Simulation summary

[transition-state theory on rev-vdW-DF2//r²SCAN+rVV10] bare (001)-oriented monoclinic ZrO2 surface, etch step *Zr + *OH + HCl(g) → *Zr-Cl + H2O(g) (HCl turning OH into H2O; once the site has reacted with 1 HCl), supercell cross-section 1.07 nm² (remark: not checked against measurements; a lower path may exist; the reference surface relaxed to a lower form; the surface is metastable, as it has a lower form): common logarithm of the rate in s⁻¹ per empty site for crossing the barrier from the gas at 1 Torr and 250 °C = 4.3, common logarithm of the rate in s⁻¹ per empty site for crossing the barrier from the gas at 1 Torr and 600 °C = 3.6
[PBEsol on HSE06 geometries] hexagonal La2O3 in P-3m1, No. 164, Co(La) defect, charge -2, spin 1, about C1 symmetry, nucleus: La with 7 O at 2.36 to 2.74 Å and 1 Co at 3.08 Å, 3.08 Å from the atom with the most spin (remark: hardly checked against measurements for such a metal; the isotropic part lacks core polarization): ¹³⁹La isotropic hyperfine coupling constant = -3.64 MHz, b(¹³⁹La) (A∥ = a_iso + 2b) = -0.54 MHz
[RPBE//rev-vdW-DF2] decomposition of adsorbed SiIN(C(CH3)(NCH3))(CH3) to adsorbed N,N'-dimethylacetamidinate and adsorbed SiI over the Co/Si-terminated (110) surface of CoSi2, Me-amd: N,N'-dimethylacetamidinate (remark: not checked against measurements): reaction energy at infinite separation of the adsorbed species = -1.01 eV
[r²SCAN+rVV10] a free-standing (110) film of 6 cation layers cut from rutile (P42/mnm) TiO2, 2×1 cell, bare, doped with 1 Ta for Ti and 1 N for O per 38 Å² cell, dopants in the middle layers (remark: not checked against measurements): min. Ta–N dist. = 2.01 Å, average change in host bond vectors far from the dopant sites = 0.01 Å
[rev-vdW-DF2] reaction SiH3CH3* → CH3* + SiH3* on Si-terminated PtSi(011) (axes b < a < c) precovered with 5.1 F per nm², cell cross-section 1.58 nm^2 (remark: this method missed its lab check on clean surfaces' barriers): Ea,app (from the gas-phase reactant) = 1.70 eV
[HSE] Mg-doped t-ZrO2 (P42/nmc) with 3.12% cation substitution, 1.56% charge-compensating and 1.56% uncompensated O vacancies per O site, fully relaxed Zr31MgO62 supercell, one special quasi-random structure (remark: not checked against measurements): direction-averaged optical permittivity = 4.85
[rev-vdW-DF2//r²SCAN+rVV10] β-Si3N4(0001) with a mixed termination of 6.0 OH nm⁻² and 6.0 NH nm⁻², etch step (*N)2(*NH)Si(OH) + H2O(g) → (*N)(*NH)Si(OH)2 + *NH (H2O breaking the Si-N back bond (to *N), with a neighbouring group of the surface as the proton's relay), supercell cross-section 1.50 nm² (remark: r2SCAN+rVV10 missed its lab check on barriers; the saddle may be that of another motion; the surface is metastable, as it has a lower form): E(TS) − E(adsorbed reactants) = 1.90 eV, barrier height relative to the separated reactants = 1.32 eV, reverse barrier = 0.50 eV
[r²SCAN ΔSCF] amorphous multicomponent oxide with In, Ga and Zn cations in a mole ratio of 3:1:1, Ga atom (with a share of the trapped electrons; neighbours O at 1.89, 1.91 and 1.95 Å; nearest metal In at 2.66 Å; 1.62 Å from the defect) at an O vacancy holding one H (charge -1; as H on metal; the missing O was bonded to 3 In and 1 Ga; nearest metals Ga at 1.6 Å, In at 1.8 Å, In at 2.3 Å, In at 2.7 Å and In at 3.4 Å) (remark: not checked against measurements; a learned potential made the glass; metals trap two of the electrons, and in HSE06 such forms are almost never as stable as charge +1; without the cell's charged background, about 0.2 eV higher per unit of positive charge): Ga 2p core-level binding energy shift relative to the Ga average in the defect-free film = -0.27 eV
[r²SCAN on r²SCAN+rVV10 geometries] amorphous SiO2 with 4.1 F per nm², F atom (in CF2; bonded to C; one of 2 alike) of reacted CF2 (inserted into a surface Si-O bond), coverage 0.69 per nm² (remark: one small patch, and a learned potential made the glass; the surface is metastable, as it has a lower form; other products may be lower): Bader atomic charge q(F) in the electronic ground state = -0.66 e, final-state partial charge on F from Bader analysis, including the charge of the core hole = 0.06 e, change in adsorbate Bader electron population from the ground state to the core-hole state (overestimates electron transfer) = 0.26
[RPBE//rev-vdW-DF2] conversion of surface-bound CH3OH to surface-bound CH2OH and one H adatom on Mo(321) with acac preadsorbed at an areal density of 1.8 nm⁻², 1.67 nm² cell, acac: acetylacetonate (remark: the layer has a lower arrangement that the search missed): barrier height from the adsorbed reactant to the transition state = 0.92 eV, reverse activation energy relative to the separately adsorbed products = 0.97 eV
[HSE] bixbyite In2O3, nearest-neighbor C(O)–Sn(In) pair, energetically preferred configuration in each charge state (remark: the supercell may bias an open shell's anisotropy; not checked against measurements): P_min (q = 0), lowest principal value of the elastic dipole tensor Pij (P > 0 for expansion) = 2.3 eV, middle principal value of the elastic dipole tensor Pij at q = 0 (positive = expands the crystal) = 2.8 eV, P1 in the 0 charge state (elastic dipole principal values ordered P1 ≥ P2 ≥ P3, positive for dilatation of the crystal) = 5.6 eV
[r²SCAN+rVV10] MFM capacitor of tetragonal (P4mm) PbZr0.5Ti0.5O3 (001) with its Ir-terminated IrAl(001) top and bottom electrodes shorted, 16 cation planes thick, ending in (Zr,Ti)O2 below and PbO above, ordered alloy, CsCl-type IrAl strained to fit the film, abrupt single-domain model (remark: not checked against measurements; the electrode is strained by up to 5.7%; sensitive to the k-mesh; carriers spilled into the film in r2SCAN+rVV10, so barriers and fields reflect a pinned band edge, not the interface; such voltages were far off in lab checks, mostly with the wrong sign): built-in voltage Vbi (top minus bottom electron barrier, D = 0) = 0.78 V
[HSE06 (relaxed in HSE06) + transition-state theory with r²SCAN prefactors] H_i defect in amorphous Ga-Zn oxide, cation ratio Ga:Zn = 1:1, 162-atom cell, configuration 7 (remark: a learned potential made the glass; the activation energy is too high, to judge by measurements): activation energy of the defect's diffusivity at charge +1, 100 to 400 °C = 1.13 eV, log10 of the frequency factor D0 for diffusion in cm²/s, charge +1, 100–400 °C = -2.1
[G0W0@ωB97X-D3(BJ)//ωB97X-D3(BJ)] gaseous Au(PF3), name: (trifluorophosphine)gold (remark: not checked against measurements): ionisation energy of occupied level 1, counted from the highest, degenerate levels grouped = 7.2 eV, ionisation energy of occupied level 2, counted from the highest, degenerate levels grouped = 10.4 eV, ionisation energy of occupied level 3, counted from the highest, degenerate levels grouped = 10.8 eV, ionisation energy of occupied level 4, counted from the highest, degenerate levels grouped = 11.4 eV, ionisation energy of occupied level 5, counted from the highest, degenerate levels grouped = 11.7 eV, ionisation energy of occupied level 6, counted from the highest, degenerate levels grouped = 12.0 eV
[RPBE] Si dangling bond with back-bonds to two Si and one Ge near the interface between SiO2 and Si0.5Ge0.5(001) pseudomorphic to Si, 0.8 Å into the Si0.5Ge0.5 from interface 2, total charge 0, reaction: Si• + NH3 → Si-NH2 + H (remark: one path at one site in one model; the bonds that change differ from those named; the released atom ends up bonded, not free; not checked against measurements): reverse barrier = 0.73 eV
[HSE06-D3(BJ)//r²SCAN+rVV10] Si(100)-(2×1), with one Cl on each dimer atom, etch step Cl(g) → Cl (on the site's own Si), with the surface's Ge-Si parted (the first reaction of Cl• near the Si-Si back bond of (*Ge)(*Si)SiCl2; once the site has reacted with 1 Cl2; Ge in place of one of the site's Si neighbours), 1.18 nm² cell (remark: includes the strain of a crowded layer; its electronic state is in doubt; its k-points omit Γ, so the gap may be too wide): theoretical thin-slab band gap including surface states at the transition state = 0.59 eV
[LAK on r²SCAN geometries] amorphous In-Ga mixed oxide with a molar In-to-Ga ratio of 1:5, Ga atom (bonded to 5 O; 2.21 Å from the defect) at an O vacancy holding one H (charge +1; as H on metal; the missing O was bonded to 3 Ga; nearest metals Ga at 1.7 Å, Ga at 2.1 Å, Ga at 2.2 Å, Ga at 3.4 Å and Ga at 3.6 Å) (remark: such values missed their lab check; a learned potential made the glass; the structure isn't a minimum in HSE06): quadrupole interaction constant C_Q of the ⁷¹Ga nucleus = -19.7 MHz
[r²SCAN] CdSe in F-43m, No. 216, under [111] uniaxial tensile stress: length of the most stretched Cd–Se bond at 0% tensile strain = 2.654 Å, length of the most stretched Cd–Se bond at 1% tensile strain = 2.662 Å, length of the most stretched Cd–Se bond at 2.5% tensile strain = 2.674 Å, length of the most stretched Cd–Se bond at 5% tensile strain = 2.699 Å, length of the most stretched Cd–Se bond at 7.5% tensile strain = 2.732 Å, length of the most stretched Cd–Se bond at 10% tensile strain = 2.774 Å
[r²SCAN on HSE06 geometries] InGaZnO4 in P2/m, No. 10, V(O) defect, Ga and Zn ordered in rows, charge +1, spin 1/2, on the O site with 3 In and 1 Zn at a mean 2.12 Å, about Cs symmetry, nucleus: Ga with 5 O at 1.86 to 2.13 Å, 3.59 Å from the atom with the most spin, mean of 2 alike (remark: this charge is never the stable one): ⁶⁹Ga nuclear quadrupole coupling eQV_zz/h = 14.2 MHz, Voronoi spin population of the atom = 0.005 electrons
[r²SCAN] ZrSi2 in Cmcm, No. 63, molybdenum diffusing by the vacancy mechanism, replacing Zr, paired with a vacancy on the Zr sublattice, axis lengths c < a < b (remark: not checked against measurements): Eb(solute–vacancy), with Eb > 0 for attraction = 0.38 eV
[optB86b-vdW] bilayer of α-In2Se3-type Ga2Te3 (fourfold side up) on α-In2Se3-type Ga2Te3 (fourfold side down) midway between AbBcA BcAaB and AbBcA CaBbC stacking, atomic planes listed from the bottom, A/B/C for anions and a/b/c for cations (remark: not checked against measurements; rough, as the gap is nearly or fully closed; a layer's own planes slip at some shifts, so it may keep its form only by symmetry; a layer's own planes begin to slip between the stable stackings; sensitive to the choice of valence shells): ΔE vs. AbBcA BcAaB stacking = 17.59 meV per unit cell
[HSE06 ΔSCF on r²SCAN+rVV10 geometries] pristine InAs(110), C atom (in C2H6Al; bonded to 3 H and Al; C-Al 1.98 Å) of the adsorbed product of the step AlMe3 → AlMe2* + Me*, adsorbed at a surface density of 0.64 × 10¹⁴ per cm² (remark: its lab check passed, but had no case like this; the product may have lower forms): BE(C 1s) relative to E_vac of the surface prior to adsorption (single-line experimental calibration) = 288.31 eV
[r²SCAN] Si substituting for Ni at the coincidence interface of Si-terminated NiSi2(111) with Ta-terminated WC-type TaN(0001), Γ = 1/0.88 nm⁻² (antisite atoms), 7:12 surface-cell registry, azimuthal rotation 10.9°, TaN strained -1% and -1% (remark: not checked against measurements; an idealized interface, with no sites tried inside the TaN; the host has moments that may be an artifact; the conductor would break within itself first): free-surface segregation energy from a substitutional site in bulk NiSi2 (negative if bound) (antisite atom on the TaN fracture surface) = -1.45 eV
[transition-state theory on r²SCAN+rVV10] WO3 (amorphous), reaction W-O + HCl → W-Cl + H-O of one molecule with one W-O bond, one bond chosen as representative, 1.81 Å long, coordination 4 O at the attacked W and 2 W at the leaving O, angle at that O 124° (remark: not checked against measurements; a learned potential made the glass; its cells are open ones, with large voids; may be several orders of magnitude too high; the search is unsure in glasses with a metal; the attacked bond doesn't fully break; no tunnelling or back reaction): log10(k/s⁻¹) at 25 °C, with the molecule already next to the bond = -4.7, base-10 logarithm of the per-bond reaction rate in s⁻¹ under equilibrium with the gas phase (p = 1 bar, T = 25 °C) = -4.7